First-principles data

Q: What does r²SCAN give for the palladium gold selenide Pd₈Au₂Se [#44]?
A: The width of the hyperbolic frequency range is 0.00 eV and the average interband dielectric loss factor ε″ over the 800–2500 nm band is 54.

Q: What does r²SCAN give for the lanthanum platinum phosphide LaPt₃P [#99]?
A: The width of the hyperbolic frequency range is 0.00 eV and the average interband dielectric loss factor ε″ over the 800–2500 nm band is 42.

Task: estimate the r²SCAN result for intermetallic Ca₂Pd₅Cu₂Ag [#127].
Answer: width of the hyperbolic frequency range 0.00 eV and average interband dielectric loss factor ε″ over the 800–2500 nm band 27

Q: What does r²SCAN give for the hafnium titanium carbide HfTiC [#156]?
A: The width of the hyperbolic frequency range is 0.00 eV and the average interband dielectric loss factor ε″ over the 800–2500 nm band is 25.

Task: estimate the r²SCAN result for the nickel zinc germanide Ni₉Zn₂Ge [#123].
Answer: width of the hyperbolic frequency range 0.00 eV and average interband dielectric loss factor ε″ over the 800–2500 nm band 60

Task: estimate the r²SCAN result for intermetallic CaLa₂Pt₄Ga₃ [#115].
Answer: width of the hyperbolic frequency range 0.00 eV and average interband dielectric loss factor ε″ over the 800–2500 nm band 35

Task: estimate the r²SCAN result for intermetallic Zr₃TiRh₂ [#99].
Answer: width of the hyperbolic frequency range 0.00 eV and average interband dielectric loss factor ε″ over the 800–2500 nm band 46

Task: estimate the r²SCAN result for intermetallic Ag₅In₆ [#12].
Answer: width of the hyperbolic frequency range 0.00 eV and average interband dielectric loss factor ε″ over the 800–2500 nm band 70

Q: What does r²SCAN give for Y2Pd5Ag [I4/mmm]?
A: The width of the hyperbolic frequency range is 0.00 eV and the average interband dielectric loss factor ε″ over the 800–2500 nm band is 5.9.

Task: estimate the r²SCAN result for intermetallic MgZr₂Al₂ [#127].
Answer: width of the hyperbolic frequency range 0.00 eV and average interband dielectric loss factor ε″ over the 800–2500 nm band 39

Task: estimate the r²SCAN result for intermetallic BaSrZn₁₀ [#47].
Answer: width of the hyperbolic frequency range 0.00 eV and average interband dielectric loss factor ε″ over the 800–2500 nm band 36

Task: estimate the r²SCAN result for intermetallic SrIn₃ [#63].
Answer: width of the hyperbolic frequency range 0.00 eV and average interband dielectric loss factor ε″ over the 800–2500 nm band 44

Q: What does r²SCAN give for intermetallic Sr₃Tl₅ [#63]?
A: The width of the hyperbolic frequency range is 0.00 eV and the average interband dielectric loss factor ε″ over the 800–2500 nm band is 52.

Task: estimate the r²SCAN result for intermetallic Ca₂Pt₂Zn₃Ga [#8].
Answer: width of the hyperbolic frequency range 0.00 eV and average interband dielectric loss factor ε″ over the 800–2500 nm band 38

Task: estimate the r²SCAN result for intermetallic Y₃Ni₈Ga [#160].
Answer: width of the hyperbolic frequency range 0.00 eV and average interband dielectric loss factor ε″ over the 800–2500 nm band 44

Task: estimate the r²SCAN result for P2 Sb1 Ti5 [#140].
Answer: width of the hyperbolic frequency range 0.00 eV and average interband dielectric loss factor ε″ over the 800–2500 nm band 42

Task: estimate the r²SCAN result for intermetallic Pt₃Al₂ [#164].
Answer: width of the hyperbolic frequency range 0.00 eV and average interband dielectric loss factor ε″ over the 800–2500 nm band 30

Task: estimate the r²SCAN result for intermetallic YMgPd₂In₄ [#38].
Answer: width of the hyperbolic frequency range 0.00 eV and average interband dielectric loss factor ε″ over the 800–2500 nm band 39

Task: estimate the r²SCAN result for BaYNi2P2 [P-3m1].
Answer: width of the hyperbolic frequency range 0.09 eV and average interband dielectric loss factor ε″ over the 800–2500 nm band 21

Q: What does r²SCAN give for intermetallic Sr₂MgZn₃ [#69]?
A: The width of the hyperbolic frequency range is 0.00 eV and the average interband dielectric loss factor ε″ over the 800–2500 nm band is 21.

Q: What does r²SCAN give for MnFe2 [I4/mmm]?
A: The width of the hyperbolic frequency range is 0.00 eV and the average interband dielectric loss factor ε″ over the 800–2500 nm band is 56.

Task: estimate the r²SCAN result for intermetallic Sr₄Pd₃Ga [#25].
Answer: width of the hyperbolic frequency range 0.00 eV and average interband dielectric loss factor ε″ over the 800–2500 nm band 25

Q: What does r²SCAN give for Ca2PtCu3Ge4 [P-4m2]?
A: The width of the hyperbolic frequency range is 0.00 eV and the average interband dielectric loss factor ε″ over the 800–2500 nm band is 34.

Task: estimate the r²SCAN result for intermetallic Ca₅Mg₄Ag [#123].
Answer: width of the hyperbolic frequency range 0.00 eV and average interband dielectric loss factor ε″ over the 800–2500 nm band 8.4

Task: estimate the r²SCAN result for intermetallic Y₂MgZn [#123].
Answer: width of the hyperbolic frequency range 0.00 eV and average interband dielectric loss factor ε″ over the 800–2500 nm band 30

Task: estimate the r2SCAN+rVV10 result for the thallium lead bismuth selenide Tl₃Pb₂BiSe₆ [#12].
Answer: width of the hyperbolic frequency range 0.00 eV and average interband dielectric loss factor ε″ over the 800–2500 nm band 8.2

Q: What does r²SCAN give for the calcium palladium indium germanide Ca₂Pd₄InGe₃ [#115]?
A: The width of the hyperbolic frequency range is 0.00 eV and the average interband dielectric loss factor ε″ over the 800–2500 nm band is 41.

Q: What does r²SCAN give for the magnesium rhodium phosphide Mg₃Rh₅P₂ [#127]?
A: The width of the hyperbolic frequency range is 0.00 eV and the average interband dielectric loss factor ε″ over the 800–2500 nm band is 32.

Task: estimate the r²SCAN result for C2 S1 Zr3 [#194].
Answer: width of the hyperbolic frequency range 0.00 eV and average interband dielectric loss factor ε″ over the 800–2500 nm band 31

Task: estimate the r²SCAN result for intermetallic Sr₂LaAu₆ [#191].
Answer: width of the hyperbolic frequency range 0.00 eV and average interband dielectric loss factor ε″ over the 800–2500 nm band 18

Q: What does r²SCAN give for Sc5Mg2Rh2In [P4/mbm]?
A: The width of the hyperbolic frequency range is 0.00 eV and the average interband dielectric loss factor ε″ over the 800–2500 nm band is 37.

Q: What does r²SCAN give for intermetallic MnCoZn [#156]?
A: The width of the hyperbolic frequency range is 0.00 eV and the average interband dielectric loss factor ε″ over the 800–2500 nm band is 21.